r2SCAN run on Sr3B2S6 [C2/m] finished: number of electrons in occupied 2p states per B atom = 2.3, number of electrons in occupied 3p states per S atom = 4.9, band center ε_3p − E_VBM of occupied S states = -2.37 eV
r2SCAN run on Rh3V2 [Immm, No. 71] finished: number of electrons in occupied 3d states per V atom = 3.8, E_F-referenced center of mass of the occupied V 3d partial DOS = -2.16 eV, number of electrons in occupied 4d states per Rh atom = 8.2, E_F-referenced center of mass of the occupied Rh 4d partial DOS = -3.17 eV
r2SCAN+rVV10 run on O12Se2TlV3 [P63, No. 173] finished: number of electrons in occupied 4p states per Se atom = 2.0, band center ε_4p − E_VBM of occupied Se states = -4.80 eV, number of electrons in occupied 2p states per O atom = 4.8, band center ε_2p − E_VBM of occupied O states = -2.56 eV
r2SCAN run on FePt2 [Immm, No. 71] finished: number of electrons in occupied 3d states per Fe atom = 6.4, E_F-referenced center of mass of the occupied Fe 3d partial DOS = -3.59 eV, number of electrons in occupied 5d states per Pt atom = 9.0, E_F-referenced center of mass of the occupied Pt 5d partial DOS = -3.44 eV
r2SCAN+rVV10 run on MnRhSe4 [P2/m, No. 10] finished: number of electrons in occupied 3d states per Mn atom = 5.3, E_F-referenced center of mass of the occupied Mn 3d partial DOS = -3.33 eV, number of electrons in occupied 4d states per Rh atom = 7.9, E_F-referenced center of mass of the occupied Rh 4d partial DOS = -2.66 eV, number of electrons in occupied 4p states per Se atom = 4.3, E_F-referenced center of mass of the occupied Se 4p partial DOS = -3.22 eV
r2SCAN run on Cr3Ga [Pm-3n, No. 223] finished: number of electrons in occupied 3d states per Cr atom = 5.0, E_F-referenced center of mass of the occupied Cr 3d partial DOS = -2.52 eV, number of electrons in occupied 4s states per Ga atom = 1.2, E_F-referenced center of mass of the occupied Ga 4s partial DOS = -7.63 eV, number of electrons in occupied 4p states per Ga atom = 2.7, E_F-referenced center of mass of the occupied Ga 4p partial DOS = -3.45 eV
r2SCAN run on Ga4In12Ir2O15 [Pnn2, No. 34] finished: number of electrons in occupied 4p states per Ga atom = 0.8, band center ε_4p − E_VBM of occupied Ga states = -4.42 eV, number of electrons in occupied 5d states per Ir atom = 8.1, band center ε_5d − E_VBM of occupied Ir states = -1.80 eV, number of electrons in occupied 2p states per O atom = 4.9, band center ε_2p − E_VBM of occupied O states = -3.49 eV
r2SCAN run on Bi2CaO6Tc [P21/c, No. 14] finished: number of electrons in occupied 2p states per O atom = 5.0, band center ε_2p − E_VBM of occupied O states = -3.67 eV
r2SCAN run on B3Ca4O10Yb [Cm, No. 8] finished: number of electrons in occupied 2p states per O atom = 5.1, band center ε_2p − E_VBM of occupied O states = -2.67 eV
r2SCAN+rVV10 run on Y2SnSe [I41/amd] finished: number of electrons in occupied 4d states per Y atom = 2.0, E_F-referenced center of mass of the occupied Y 4d partial DOS = -2.57 eV, number of electrons in occupied 5s states per Sn atom = 1.4, E_F-referenced center of mass of the occupied Sn 5s partial DOS = -7.18 eV, number of electrons in occupied 5p states per Sn atom = 3.2, E_F-referenced center of mass of the occupied Sn 5p partial DOS = -1.49 eV
r2SCAN run on Cu7In5Zr [Imm2, No. 44] finished: number of electrons in occupied 4d states per Zr atom = 3.2, E_F-referenced center of mass of the occupied Zr 4d partial DOS = -1.96 eV, number of electrons in occupied 3d states per Cu atom = 9.7, E_F-referenced center of mass of the occupied Cu 3d partial DOS = -3.19 eV, number of electrons in occupied 5s states per In atom = 1.2, E_F-referenced center of mass of the occupied In 5s partial DOS = -6.01 eV
r2SCAN+rVV10 run on PoS2Y2 [P-3m1, No. 164] finished: number of electrons in occupied 4d states per Y atom = 1.8, number of electrons in occupied 6p states per Po atom = 4.7, band center ε_6p − E_VBM of occupied Po states = -1.62 eV, number of electrons in occupied 3p states per S atom = 4.7, band center ε_3p − E_VBM of occupied S states = -2.90 eV
r2SCAN run on Ag5AsSe6 [C2/m] finished: number of electrons in occupied 4d states per Ag atom = 9.7, E_F-referenced center of mass of the occupied Ag 4d partial DOS = -4.12 eV, number of electrons in occupied 4s states per As atom = 1.9, E_F-referenced center of mass of the occupied As 4s partial DOS = -10.69 eV, number of electrons in occupied 4p states per As atom = 2.8, number of electrons in occupied 4p states per Se atom = 4.6
r2SCAN run on InPdPtSr [R3m, No. 160] finished: number of electrons in occupied 5p states per In atom = 2.3, E_F-referenced center of mass of the occupied In 5p partial DOS = -2.89 eV
r2SCAN run on YCu2P2 [P-3m1] finished: number of electrons in occupied 4d states per Y atom = 2.2, number of electrons in occupied 3d states per Cu atom = 9.7, E_F-referenced center of mass of the occupied Cu 3d partial DOS = -3.09 eV, number of electrons in occupied 3p states per P atom = 4.1, E_F-referenced center of mass of the occupied P 3p partial DOS = -3.27 eV
r2SCAN run on Pd8Se2Te [C2/m, No. 12] finished: number of electrons in occupied 4d states per Pd atom = 9.3, E_F-referenced center of mass of the occupied Pd 4d partial DOS = -2.71 eV, number of electrons in occupied 5s states per Te atom = 1.8, E_F-referenced center of mass of the occupied Te 5s partial DOS = -12.43 eV, number of electrons in occupied 5p states per Te atom = 3.9, E_F-referenced center of mass of the occupied Te 5p partial DOS = -5.03 eV
r2SCAN+rVV10 run on C10H8HgI2N2S2 [C2/c] finished: number of electrons in occupied 2p states per C atom = 2.8, band center ε_2p − E_VBM of occupied C states = -5.03 eV, number of electrons in occupied 3p states per S atom = 3.8, band center ε_3p − E_VBM of occupied S states = -3.04 eV, number of electrons in occupied 5p states per I atom = 5.5, band center ε_5p − E_VBM of occupied I states = -0.67 eV
r2SCAN run on Co6Ge6Ho [P6/mmm, No. 191] finished: number of electrons in occupied 5d states per Ho atom = 2.6, E_F-referenced center of mass of the occupied Ho 5d partial DOS = -3.97 eV, number of electrons in occupied 3d states per Co atom = 8.0, E_F-referenced center of mass of the occupied Co 3d partial DOS = -1.94 eV, number of electrons in occupied 4s states per Ge atom = 1.4, E_F-referenced center of mass of the occupied Ge 4s partial DOS = -9.34 eV
r2SCAN+U run on O4UY [R-3m, No. 166] finished: number of electrons in occupied 2p states per O atom = 4.7, band center ε_2p − E_VBM of occupied O states = -3.59 eV
r2SCAN run on CoNiAl2 [P4/mmm] finished: number of electrons in occupied 3d states per Co atom = 8.0, E_F-referenced center of mass of the occupied Co 3d partial DOS = -2.12 eV, number of electrons in occupied 3d states per Ni atom = 8.9, E_F-referenced center of mass of the occupied Ni 3d partial DOS = -2.52 eV, number of electrons in occupied 3p states per Al atom = 2.4, E_F-referenced center of mass of the occupied Al 3p partial DOS = -4.46 eV
r2SCAN run on CrMg2S8Sc3 [R-3m, No. 166] finished: number of electrons in occupied 3d states per Sc atom = 1.6, number of electrons in occupied 3d states per Cr atom = 4.6, band center ε_3d − E_VBM of occupied Cr states = -1.76 eV, number of electrons in occupied 3p states per S atom = 5.0, band center ε_3p − E_VBM of occupied S states = -2.10 eV
r2SCAN run on Hf3Ru4Sn [Pmmm, No. 47] finished: number of electrons in occupied 5p states per Sn atom = 2.7, E_F-referenced center of mass of the occupied Sn 5p partial DOS = -4.46 eV
r2SCAN run on hedyphane (As3Ca2ClO12Pb3) finished: number of electrons in occupied 6s states per Pb atom = 1.9, band center ε_6s − E_VBM of occupied Pb states = -5.00 eV, number of electrons in occupied 6p states per Pb atom = 0.9, band center ε_6p − E_VBM of occupied Pb states = -3.04 eV, number of electrons in occupied 4s states per As atom = 0.5, band center ε_4s − E_VBM of occupied As states = -8.47 eV
r2SCAN+rVV10 run on TlTaH2Cl8 [P-1] finished: number of electrons in occupied 6s states per Tl atom = 2.0, band center ε_6s − E_VBM of occupied Tl states = -2.60 eV, number of electrons in occupied 6p states per Tl atom = 0.7, number of electrons in occupied 5d states per Ta atom = 3.2, number of electrons in occupied 1s states per H atom = 0.4, band center ε_1s − E_VBM of occupied H states = -5.14 eV